First-principles data

wurtzite GaN (space group P63mc), interstitial Mo, charge +1, spin 1/2, about C3v symmetry, nucleus: Ga with 4 N at 1.92 to 1.95 Å, 4.13 Å from the atom with the most spin, mean of 3 alike
functional: r2SCAN on HSE06 geometries
remark: the isotropic part lacks core polarization; in a test radical the isotropic part was over 25% off the all-electron value
isotropic hyperfine parameter a(⁶⁹Ga): -8.41 MHz
dipolar hyperfine coupling T(⁶⁹Ga) (A∥ = A_iso + 2T): 0.86 MHz